Computed values

HSE06 gives MoW₅S₃Te₉ (Cm) (dopants far apart) (remark: doubtful: it includes the strain energy of another functional's geometry) an interaction energy of the pair (negative for attraction) of 0.001 eV.
r²SCAN gives YMg₇C₈N₁₆ (P2/m) (dopants far apart) (remark: doubtful: the cell's symmetry or starting geometry may have kept it from a lower structure) an interaction energy of the pair (negative for attraction) of -0.059 eV.
r²SCAN gives Ta₆SbAs₈P₃ (Cm) (middle dopant pair) (remark: doubtful: the reference from which the result counts may be unsound) an interaction energy of the pair (negative for attraction) of -0.127 eV.
SevenNet-0+D3(BJ) (machine-learned potential) gives TiGa6AlAs8 (P1) (far pair) an interaction energy of the pair (negative for attraction) of -0.175 eV.
GGA-PBEsol gives AlZn7S5Te3 (P1) (close pair) (remark: doubtful: the reference from which the result counts may be unsound) an interaction energy of the pair (negative for attraction) of -0.473 eV.
r2SCAN+rVV10 predicts that Ga₈Al₄As₂BiSb₉ (Cm) (dopants far apart) (remark: doubtful: it includes the strain energy of another functional's geometry) has an interaction energy of the pair (negative for attraction) of -0.093 eV.
HSE06 predicts that Y₄Hf₄Zn₇Cd (I4/mmm) (middle dopant pair) (remark: doubtful: it includes the strain energy of another functional's geometry) has an interaction energy of the pair (negative for attraction) of -0.059 eV.
r2SCAN+rVV10 predicts that Hf2Ti7MnNb2N12 (I4mm) (middle pair) (remark: doubtful: it includes the strain energy of another functional's geometry) has an interaction energy of the pair (negative for attraction) of -0.046 eV.
r²SCAN predicts that Ge₂₃Se (P1) (closely spaced impurity pair) (remark: doubtful: the cells may differ in a second way, such as a distortion that only some of them made, so their differences needn't come from the stated change) has an interaction energy of the pair (negative for attraction) of -1.003 eV.
MACE-MPA-0 (machine-learned potential) predicts that Nb₃Mo₉S₆As₂Se₁₆ (P31m) (closely spaced impurity pair) (remark: doubtful: it includes the strain energy of another functional's geometry) has an interaction energy of the pair (negative for attraction) of -0.371 eV.
GFN1-xTB (tight binding) predicts that Pt7SbS8 (C2) (close pair) has an interaction energy of the pair (negative for attraction) of -0.216 eV.
HISS predicts that Na₈SbSe₇ (Cm) (dopants far apart) (remark: doubtful: it includes the strain energy of another functional's geometry) has an interaction energy of the pair (negative for attraction) of -0.405 eV.